Within DFT-r2SCAN, hexagonal MoP (+1.5% biaxial strain in (0001), no Poisson relaxation) is found to have an ab-plane electron-phonon resistivity at 300 K of 13.92 uOhm cm, a phonon contribution to the c-axis resistivity at 300 K of 10.20 uOhm cm, a λ of 0.287 and an electron mean free path λ (300 K) of 9.620 nm. La2Ge2Se in R-3m (+1.5% shear strain between [0001] and [11-20]) was studied in PET-OMat-S (machine-learned potential) (remark: without LO-TO splitting), where its highest-frequency Γ mode without LO–TO splitting equals 201 cm-1. trigonal Mg1 Pb2 S1 Se2 in P3m1, #156 was studied in DFT-PBEsol (remark: doubtful: the gap is so narrow that the bands may be inverted), where its m_h* (harmonic average over directions) equals 0.196 m_e. tetragonal Hg1 Mg1 Se4 Zn2 in I-42m, #121 was studied in B1WC, where its computed band gap equals 1.8 eV. orthorhombic Fr1 Li1 Se1 Te1 Zn1 in C222_1, #20 was studied in DFT-PBEsol, where its electron effective mass equals 0.15 m_e. Within M06-2X, tetragonal Cd2 Se2 Te1 Zn1 in I-4m2, #119 is found to have a computed band gap of 3.8 eV. Within DFT-HSE06, orthorhombic Cl4 F4 K1 Rb3 in Amm2, #38 is found to have a cell volume per atom of 25 A^3/atom. tetragonal N1 Nb1 O2 Pb1 in I4cm, #108 was studied in vdW-DF3-opt1, where its cell volume per atom equals 14 A^3/atom. Within WC, cubic Au1 Ba1 Ca1 P1 in F-43m, #216 is found to have a formation enthalpy of -0.9 eV per atom. Within PET-OMAD-S+D3(BJ) (machine-learned potential), rhombohedral Cd3 Hg2 Se5 in R3m, #160 (remark: without LO-TO splitting) is found to have a highest-frequency Γ mode without LO–TO splitting of 199 cm-1. monoclinic Ag1 B1 O2 in C2/c, #15 was studied in evGW@r2SCAN, where its computed min. direct gap equals 4.259 eV. Within SevenNet-0 (machine-learned potential), cubic Cu1 Pd1 Zn2 in Fm-3m, #225 is found to have a C11 of 115.9 GPa, a C12 of 125.9 GPa and a C44 of 32.68 GPa. Measurements on Se1 Sr1 (NaCl type, Fm-3m) find an optical gap of 3.73 eV (300 K, absorption edge). hexagonal Se1 Sr1 in P6_3/mmc, #194 was studied in DFT (LDA), where its computed band gap equals 2.1 eV. Within CAM-B3LYP, Bi3O4Br in P4/mmm is found to have a computed band gap of 4.8 eV. TiV5Al2C4 in P3m1 was studied in DFT-r2SCAN, where its ab-plane electron-phonon resistivity at 300 K equals 17.87 uOhm cm, its phonon contribution to the c-axis resistivity at 300 K equals 109.0 uOhm cm, its λ equals 0.247 and its electron mean free path λ (300 K) equals 7.704 nm. Ba3Sb2O8 in R-3m (+1.2% biaxial strain in the (0001) plane) was studied in PET-OMat-S (machine-learned potential) (remark: without LO-TO splitting), where its highest-frequency Γ mode without LO–TO splitting equals 752 cm-1.